Computed values

Compound	Space group	Theory	ΔH_f [eV atom⁻¹]
CrS3Y	Pnma	r²SCAN	-1.7
silver gallium oxide	I-42d	r2SCANh	-1.4
CoLa2O6Sr	C2/m	r2SCAN+U	-2.7
AgCoO8Se2	C2/m	r2SCAN+U	-0.8
BFeMn	P6_3mc	GGA-PBEsol	-0.1
CGaTa	P3m1	r²SCAN	-0.4
GaMoSbSe5	P-1	r2SCAN+rVV10	-0.5
OPtTh	P4/nmm	r²SCAN	-2.6